Calculated properties

NaLiY2C2 (I4/mmm) was studied in r2SCAN, where its net moment equals 0.00 μB per atom.
Within r2SCAN, AgReO3 (F-43m, cubic) is found to have a shear modulus of 84 GPa and a Young's modulus of 212 GPa.
Ir16Ge19B (P1, triclinic) was studied in r2SCAN, where its energy of formation equals -0.32 eV per atom.
Within DD-r2SCANH, rutile (titanium dioxide) is found to have an excess of the least direct gap over the band gap by DD-r2SCANH of 0.00 eV.
The (12-1) surface of Al5Si18C20PN4 (Pm) was studied in r2SCAN (remark: may be polar), where its surface energy equals 3.29 J/m².
Within r2SCAN, Hf4Zr2Sn3N4 (P-6m2) is found to have a density of 10.49 g/cm³, an energy above competing phases of 135 meV/atom, a cohesive energy of 6.30 eV/atom and a states at Fermi level of 0.36 per eV per atom.
Li2CuZn (110) (Fm-3m, cubic) was studied in r2SCAN, where its work function equals 3.40 eV.
Within r2SCAN, Ni2InGa (P63/mmc) is found to have a volume of 14.2 Å³ per atom.
CaZr4O9 (C2/m) was studied in r2SCAN, where its depth of the self-trapped electron's level equals 0.78 eV and its electron self-trapping energy equals 0.17 eV.
Within HSE06 with spin-orbit coupling, PdS2 (P21/c) is found to have an excess of the least direct gap over the band gap by HSE06 with spin-orbit coupling of 0.44 eV and a narrowing of HSE06's band gap by spin-orbit coupling of 0.00 eV.
Within r2SCAN, RbCuU2V2O12 (P2_1/c, monoclinic) is found to have a volume of 18.7 Å³ per atom.
NiB48As8 (Cm) was studied in r2SCAN, where its energy of formation equals -0.17 eV per atom.
The (001) surface of CsPd2Sb2 (C2/m) was studied in r2SCAN, where its surface energy equals 0.26 J/m².
LiAlSiTe4 (101) (I-4, tetragonal) was studied in r2SCAN+rVV10 (remark: perhaps lowered by a distortion), where its surface energy equals 0.50 J/m².
Within r2SCAN, MgPt (P63/mmc) is found to have a density of 9.70 g/cm³, an energy above competing phases of 259 meV/atom, a cohesive energy of 4.35 eV/atom and a states at Fermi level of 0.24 per eV per atom.
Rb2AgTbCl6 (Fm-3m) was studied in HSE06 (remark: 4f levels left out), where its calculated band gap equals 5.08 eV.